{"compound": "amorphous In-Zn-O with In:Zn = 1:5", "system": "19 O atoms (those within 4 Å of the defect) at an O vacancy with one H 4.0 Å away (charge -1; as H on metal; the missing O was bonded to 4 Zn; the metals nearest to the vacant site are In at 1.9 Å, Zn at 2.0 Å, Zn at 2.0 Å, Zn at 2.0 Å and In at 3.2 Å)", "method": "r2SCAN meta-GGA", "remark": "not checked against measurements; a learned potential made the glass; it may ionize in a larger cell; metals trap two of the electrons, and in HSE06 such forms are almost never as stable as charge +1; without the cell's charged background, about 0.2 eV higher per unit of positive charge", "average initial-state O 1s core-level binding energy shift relative to the same atoms in the defect-free structure [eV]": -0.06}
{"compound": "interstitial N at the coincidence interface of tetragonal MoSi2(110) with N-terminated WC-type TaN(0001)", "system": "one solute atom per 0.71 nm², matched at 4:9 surface cells, rotated by 0.1°, TaN strained by 2.8% and 2.5%", "method": "r2SCAN meta-GGA", "remark": "not checked against measurements; an idealized interface, with no sites tried inside the TaN; the fracture surfaces are metastable; the host has moments that may be an artifact", "free-surface segregation energy from an interstitial site in bulk MoSi2 (negative if bound), solute on the MoSi2 fracture surface [eV]": -5.09}
{"compound": "the aqueous oxidation of the Ge-H bond of GeH2(SiH3)-H (a cluster model of SiGe) by H2SO5", "system": "3 further explicit waters, etchant at 1 mol/L, its parts already together, one-step oxidation", "method": "ωB97M-V/SMD//B3LYP-D4", "remark": "this method missed its lab check; B3LYP-D4 and ωB97M-V disagree, so the saddle may be misplaced; probably too high, as this functional overestimates saddles with a long O-O bond; ωB97M-V's barriers for Ge and SiGe are far above those from measured etch rates", "effective activation Gibbs energy at 25 °C (maximum rise above the lowest preceding minimum, reactants included) [kJ/mol]": 133.3, "log10 of the pseudo-first-order Eyring rate constant per bond in s⁻¹ at 25 °C and 1 mol/L preassociated etchant": -10.6}
{"compound": "amorphous InGaZnO4 generated with a cooling rate of 270 K/ps", "system": "Zn atom (bonded to 4 O; 3.78 Å from the defect) at an O vacancy with one H 4.0 Å away (charge +1; as H on metal; the missing O was bonded to 1 In and 2 Zn; the metals nearest to the vacant site are Zn at 1.8 Å, In at 2.2 Å, Zn at 2.3 Å, In at 2.8 Å and Ga at 3.1 Å)", "method": "HSE06 on r2SCAN geometries", "remark": "such values missed their lab check; a learned potential made the glass; includes a lasting rearrangement of the glass", "QCC C_Q for Zn-67 [MHz]": 32.2}